## corundum-type Mg4Nb2O9
G0W0@r²SCAN (with r²SCAN's spin-orbit coupling added) results
theoretical G0W0+SOC direct band gap: 6.07 eV
theoretical ΔEg (direct minus fundamental, SOC-corrected G0W0): 0.00 eV

## rock-salt CaO in Fm-3m, no. 225
G0W0@r²SCAN results
theoretical G0W0+SOC direct band gap: 6.90 eV
theoretical ΔEg (direct minus fundamental, SOC-corrected G0W0): 0.45 eV

## Ca2MoO5 in P1, no. 1
G0W0@r²SCAN (with r²SCAN's spin-orbit coupling added) results
theoretical G0W0+SOC direct band gap: 4.70 eV
theoretical ΔEg (direct minus fundamental, SOC-corrected G0W0): 0.05 eV